| Crystal | Space group | Theory | Remark | Energy of mixing from Sb2Se2Te and Sb2Se2S in the R-3m structure [meV/atom] |
|---|---|---|---|---|
| Sb4Se4TeS | P2/m | LDA (VWN) | doubtful: it includes the strain energy of another functional's geometry | 20.16 |